Compound & Case & Functional & Remark & net number of Ru atoms deposited per unit area per cycle at 100 °C [atoms/nm²] \\
\hline
thermal ALD of Ru on Ru(10-15) from Ru(PhEt)(chd), then CH3OH & doses: 10 Pa for 2 s then 100 Pa for 10 s, with 5 s purges, PhEt: ethylbenzene, chd: 1,3-cyclohexadiene & a mean-field microkinetic model on rev-vdW-DF2 (worse than guessing on published processes) & this model missed its lab check; every site acts as a step edge in the model; the precursor already loosens a ligand as it lands; the model has no sink for the precursor's carbon, so any that stays limits growth; by-products leave only because the model's crowding weakens their binding; unlimited, CVD-like growth from an endless supply of gas, with solid C favoured & 0.22 \\